trigonal La3As2S in P-3m1, No. 164 by DFT-r2SCAN → density of states within about 0.2 eV of the Fermi level 0.324 states/eV per atom
MgTaRh2 in I4/mmm, (100) surface, 8.4 Å film by HISS → density of states within about 0.2 eV of the Fermi level 0.678 states/eV per atom
orthorhombic PtAu intermetallic in Cmmm, No. 65, (100)-oriented surface, 8.3 Å film by HSEsol (remark: doubtful) → density of states within about 0.2 eV of the Fermi level 0.520 states/eV per atom
TiPd intermetallic, thin film exposing the (010) face, about 11 Å thick (on the ordered crystal's own axes), with Pt for the outermost Pd by HISS → density of states within about 0.2 eV of the Fermi level 0.670 states/eV per atom
rhombohedral cobalt germanide (Co3Ge2) in R-3m, No. 166, (10-11)-oriented surface, 4.2 Å film by DFT-r2SCAN → density of states within about 0.2 eV of the Fermi level 0.717 states/eV per atom, spin polarisation near the Fermi level -43.11 %, largest spin moment on one atom 1.977 μB
tetragonal lanthanum iridium tin antimonide (LaIr2SnSb) in P4/nmm, No. 129 by DFT (LDA) → density of states within about 0.2 eV of the Fermi level 0.646 states/eV per atom
Mg3Y3Ir2Au in P-62m by r2SCAN-L → density of states within about 0.2 eV of the Fermi level 0.639 states/eV per atom
cubic titanium trialuminide, (111)-oriented surface, 9.1 Å film by DFT-PBEsol → density of states within about 0.2 eV of the Fermi level 0.424 states/eV per atom